DFT results

formula	space group	case	theory	result
gallium(II) selenide	-	2D sheet, 2L, parallel orientation, Se eclipsing Se	vdW-DF-cx	interlayer binding energy of the bilayer 0.198 J/m²
trigonal Ge1 Se4 V1	P-3m1	2/2 SL	PBE+D3(BJ)	magnetic moment per atom 0.17 Bohr magnetons per atom
rhombohedral Au4 Pt1	R-3m	-	DFT-PBEsol	density of states within about 0.4 eV of the Fermi energy 0.368 states/eV per atom
TaVNbCN2	Amm2	2 + 2 superlattice	PET-MAD-S 1.6 (machine-learned potential)	mean atomic volume 10.9 Å³/atom